1. MgAl (Pm-3m): AM05 density of states within about 0.2 eV of the Fermi energy 0.363 states/eV per atom, average band velocity magnitude at E_F 13.14 10⁵ m/s
2. CaAuAs (P-6m2): optB88-vdW density of states within about 0.2 eV of the Fermi energy 0.280 states/eV per atom, average band velocity magnitude at E_F 4.086 10⁵ m/s, arithmetic mean of the Voigt and Reuss shear moduli 23.09 GPa, Hill-averaged Young's modulus 61.75 GPa, stiffness matrix element C11 134.3 GPa, stiffness matrix element C12 89.85 GPa